Simulation summary

When MoFeCo2P2 (No. 189) is calculated with DFT-PBE, the electronic density of states near the Fermi level (within about 0.4 eV) is 0.753 states/eV per atom, the spin polarisation near the Fermi level is -19.95 % and the largest local magnetic moment (spin contribution) is 1.818 μ_B.
When Sr2HfRuO6 (No. 87) is calculated with DFT-PBEsol, the electronic density of states near the Fermi level (within about 0.4 eV) is 0.298 states/eV per atom, the spin polarisation near the Fermi level is -62.60 % and the largest local magnetic moment (spin contribution) is 1.054 μ_B.
We ran DFT-r2SCAN on a neutral S vacancy in Zr2CS MAX phase (P63/mmc) (32-atom cell) and found that its electronic density of states near the Fermi level (within about 0.4 eV) is 0.266 states/eV per atom.
We ran PW91 on a neutral Au-on-Pt antisite in Ba2PtAuAs2 (No. 187) (24-atom cell) and found that its electronic density of states near the Fermi level (within about 0.4 eV) is 0.259 states/eV per atom.
We ran DFT (LDA) on V6Bi3Sb (No. 160) and found that its electronic density of states near the Fermi level (within about 0.4 eV) is 0.908 states/eV per atom and its E_mix (ref. V3Sb2 and V3Bi2, both R-3m) is 15.11 meV/atom.
When Ta substituting for Nb in NbWS4 (P-6m2) (1 in 4) is calculated with r2SCAN+rVV10, the electronic density of states near the Fermi level (within about 0.4 eV) is 0.310 states/eV per atom.
When a Br-on-Se substitution in ScSe (No. 139) (under -1.6% of biaxial strain in the (001) plane, 1 in 16) is calculated with DFT-r2SCAN, the electronic density of states near the Fermi level (within about 0.4 eV) is 0.592 states/eV per atom.
We ran DFT-PBE on LiGaTaS4 (No. 74) and found that its electronic density of states near the Fermi level (within about 0.4 eV) is 0.324 states/eV per atom.
When an Al-on-Si substitution (next to 2 Si, 3 Ti and 4 Zr) in ZrTiSi2 (No. 11) (12.5% Al) is calculated with DFT (LDA), the electronic density of states near the Fermi level (within about 0.4 eV) is 0.421 states/eV per atom.
When an In-on-Mn substitution in L12 MnPt3 (1 in 8) is calculated with DFT-PBE, the electronic density of states near the Fermi level (within about 0.4 eV) is 0.788 states/eV per atom, the spin polarisation near the Fermi level is 23.74 %, the total magnetization of the cell is 30.2 μ_B and the largest local magnetic moment (spin contribution) is 3.807 μ_B.
When MoReSn2S8 (No. 25) is calculated with DFT (LDA), the electronic density of states near the Fermi level (within about 0.4 eV) is 0.340 states/eV per atom.
When an O-on-N substitution in HfNbCN (No. 156) (1 in 9) is calculated with DFT-PBEsol, the electronic density of states near the Fermi level (within about 0.4 eV) is 0.221 states/eV per atom.
When Al substituting for Co (site 7 of 7) in Rh2Co7Ag3 (P3m1) (14.3% Al) is calculated with DFT-PBE, the electronic density of states near the Fermi level (within about 0.4 eV) is 0.936 states/eV per atom, the spin polarisation near the Fermi level is -49.67 %, the total magnetization of the cell is 11.14 μ_B and the largest local magnetic moment (spin contribution) is 1.853 μ_B.
When HfTiN2 (No. 10) is calculated with DFT-r2SCAN, the electronic density of states near the Fermi level (within about 0.4 eV) is 0.397 states/eV per atom.
We ran WC on a B-on-C substitution in Nb2GaC MAX phase (1 in 8) and found that its electronic density of states near the Fermi level (within about 0.4 eV) is 0.407 states/eV per atom.
We ran DFT-r2SCAN on a Ga-on-Al substitution in B2 NiAl (3.12% Ga) and found that its electronic density of states near the Fermi level (within about 0.4 eV) is 0.459 states/eV per atom.
When a neutral Ni monovacancy (6-fold site) in TiNi5 (No. 216) (24-atom cell) is calculated with WC (remark: doubtful), the electronic density of states near the Fermi level (within about 0.4 eV) is 1.157 states/eV per atom.
When Si3C (No. 42) is calculated with DFT (LDA), the electronic density of states near the Fermi level (within about 0.4 eV) is 0.243 states/eV per atom, the largest normal-mode wavenumber at the simulation cell's Brillouin-zone center is 719.1 1/cm and the enthalpy of mixing ΔH_mix with respect to pure I4/mmm silicon and I4/mmm carbon is 108.2 meV/atom.
When WVS4 (P-6m2) is calculated with DFT-PBE, the electronic density of states near the Fermi level (within about 0.4 eV) is 0.268 states/eV per atom, the spin polarisation near the Fermi level is -22.81 % and the largest local magnetic moment (spin contribution) is 0.933 μ_B.
We ran LAK on a Sn-on-In substitution in Ni4Al3In (No. 229) (1 in 4) and found that its electronic density of states near the Fermi level (within about 0.4 eV) is 0.454 states/eV per atom.
When Sb substituting for Bi in MnBi (P63/mmc) (25% Sb) is calculated with DFT (LDA) (remark: doubtful), the electronic density of states near the Fermi level (within about 0.4 eV) is 0.992 states/eV per atom and the spin polarisation near the Fermi level is -35.34 %.
We ran DFT-PBE on Ta3Nb3Ru2C4 (No. 164) and found that its electronic density of states near the Fermi level (within about 0.4 eV) is 0.554 states/eV per atom.
When a neutral Ge vacancy in Si2CGe (P3m1) (36-atom cell) is calculated with r2SCAN+D3(BJ), the electronic density of states near the Fermi level (within about 0.4 eV) is 0.129 states/eV per atom.
When RuRhGa2 (No. 225) is calculated with DFT-PBEsol, the electronic density of states near the Fermi level (within about 0.4 eV) is 0.343 states/eV per atom.